Computed values

Task: estimate the HSE06@PBE result for SnGe5N8 (No. 216).
Answer: calculated band gap E_g 2.49 eV

Q: What does DFT (PBEsol) give for AlGaO3 (No. 31) ((001)-plane biaxial strain: +1%)?
A: The cell volume per atom is 14.4 Å3/atom.

Task: estimate the DFT (PBEsol) result for Co6ZrGe6 (No. 191) (+3% (0001) biaxial strain, out-of-plane dimension fixed).
Answer: near-Fermi-level density of states (DOS, window half-width ≈ 0.4 eV) 0.825 states/eV per atom

Task: estimate the DFT (PBEsol) result for Li6S2HI (No. 5) ((001)-plane biaxial strain: +1.5%).
Answer: maximum first-shell H–neighbour separation r_max 1.873 Å and (001) out-of-plane strain -1.380 %